{"formula": "hydroxylated m-HfO2(-111) with 2.3 terminal and 2.3 bridging OH groups per nm²", "case": "band of the O-H stretch of OH bonded to Hf and Mo (one mode per cell) at the reacting site after the step O-MoF5* + H2O → O-MoF4(OH)* + HF (earlier: MoF6 binds at O-H and loses F as HF), 1.3 nm² surface cell", "xc": "rev-vdW-DF2", "remark": "such values missed their lab check in r2SCAN+rVV10; other bonds also changed, which the equation doesn't show; the product may have lower forms", "vibrational frequency in the harmonic approximation [cm⁻¹]": 3634}